When a single antimony atom supported on bare α-Al2O3(0001) is calculated with r²SCAN+rVV10, the shortest interatomic distance to O at the top of the lowest hopping barrier is 2.51 Å, the adatom height at the transition state of the easiest hop, relative to the clean surface's outermost atom is 2.05 Å, the Bader charge at the transition state of the lowest-barrier hop is -0.02 e and the absolute value of the Hirshfeld-projected spin moment on the adatom, easiest-hop TS is 0.81 μB.
When the etch step (*O)2SiF2 + CF3(g) → (*O)SiF2(CF3) + *O• (CF3• breaking the Si-O back bond, from the Si side; once the site has reacted with 1 HF) on amorphous SiO2 with 4.1 F per nm² (at a site where one Si atom starts bonded to F at 1.56, F at 1.57, O at 1.60, O at 1.60 Å, 1.45 nm² cell) is calculated with r²SCAN+rVV10 (remark: one patch of a glass that a learned potential made; one site of one small amorphous model; the surface is metastable, as it has a lower form), the ΔZPE of activation from the adsorbed state is -0.06 eV, the ZPE(TS) − ZPE(separated reactants) is -0.04 eV, the zero-point energy contribution to the adsorption energy prior to reaction is 0.02 eV and the zero-point energy correction to the reaction energy, from separated reactants to product is -0.01 eV.